DFT results

LiBaScAs2 (I-4m2, No. 119) by MACE-MPA-0 (machine-learned potential) => shear modulus (Hill average) 18.24 GPa, Young's modulus (Hill average) 47.85 GPa, elastic constant C11 85.47 GPa, elastic constant C12 22.48 GPa, elastic constant C13 28.76 GPa, elastic constant C33 55.60 GPa
NaKTe (F-43m) by SevenNet-0 (machine-learned potential) => shear modulus (Hill average) 3.72 GPa, Young's modulus (Hill average) 10.28 GPa, elastic constant C11 23.69 GPa, elastic constant C12 10.33 GPa, elastic constant C44 2.45 GPa, Poisson's ratio (Hill average) 0.384
In7P5Sb2 (R3m, No. 160) by PET-MAD-S 1.6 (machine-learned potential) => shear modulus (Hill average) 26.05 GPa, Young's modulus (Hill average) 67.80 GPa, elastic constant C11 94.81 GPa, elastic constant C12 39.32 GPa, elastic constant C13 33.74 GPa, elastic constant C33 109.2 GPa
Mn4Pd3Cu (P4/mmm, No. 123) by PET-OMat-S (machine-learned potential) (remark: not the ground state) => shear modulus (Hill average) 32.97 GPa, Young's modulus (Hill average) 90.70 GPa, elastic constant C11 133.6 GPa, elastic constant C12 109.2 GPa, elastic constant C13 118.7 GPa, elastic constant C33 132.4 GPa
Cs3F2Cl (P-3m1) by WC => shear modulus (Hill average) 10.07 GPa, Young's modulus (Hill average) 26.29 GPa, elastic constant C11 33.59 GPa, elastic constant C12 15.87 GPa, elastic constant C13 17.64 GPa
Ti2VCu (P4_2/mmc, No. 131) by PET-MAD-S 1.6 (machine-learned potential) => shear modulus (Hill average) 56.25 GPa, Young's modulus (Hill average) 145.7 GPa, elastic constant C11 198.6 GPa, elastic constant C12 60.55 GPa, elastic constant C13 82.35 GPa, elastic constant C33 223.6 GPa
Ca2AuAg (P4/mmm) by PET-OMAD-S (machine-learned potential) => shear modulus (Hill average) 22.01 GPa, Young's modulus (Hill average) 57.33 GPa, elastic constant C11 80.29 GPa, elastic constant C12 26.88 GPa, elastic constant C13 37.43 GPa, elastic constant C33 70.79 GPa
Hf2W3Mn (R-3m) by MACE-MPA-0 (machine-learned potential) => shear modulus (Hill average) 91.66 GPa, Young's modulus (Hill average) 243.0 GPa, elastic constant C11 389.6 GPa, elastic constant C12 189.1 GPa, elastic constant C13 154.5 GPa, elastic constant C33 326.9 GPa
Sc6NiPd2Zn3 (Cmmm, No. 65) by PET-OMat-S (machine-learned potential) => shear modulus (Hill average) 40.35 GPa, Young's modulus (Hill average) 104.7 GPa, highest zone-centre vibration of the computed cell 252.9 cm⁻¹, energy of mixing from Sc2NiZn and Sc2PdZn in the P4/mmm structure 5.274 meV/atom, Poisson's ratio (Hill average) 0.298, longitudinal speed of sound in a polycrystal 4.989 km/s
ordered Mg0.25Zn0.75WO4 (P2, No. 3) by PET-OMAD-S+D3(BJ) (machine-learned potential) => shear modulus (Hill average) 59.11 GPa, Young's modulus (Hill average) 157.7 GPa, Poisson's ratio (Hill average) 0.334, longitudinal speed of sound in a polycrystal 5.517 km/s, transverse speed of sound in a polycrystal 2.754 km/s, elastic Debye temperature 416.7 K
LiGaS2 (P-4m2, No. 115) by PET-MAD-S 1.6+D3(BJ) (machine-learned potential) => shear modulus (Hill average) 24.33 GPa, Young's modulus (Hill average) 63.07 GPa, elastic constant C11 114.2 GPa, elastic constant C12 13.48 GPa, elastic constant C13 35.13 GPa, elastic constant C33 71.81 GPa
KAgF2 (P63/mmc) by PET-MAD-S 1.6 (machine-learned potential) => shear modulus (Hill average) 9.41 GPa, Young's modulus (Hill average) 26.59 GPa, elastic constant C11 63.22 GPa, elastic constant C12 44.10 GPa, elastic constant C13 40.68 GPa, elastic constant C33 82.98 GPa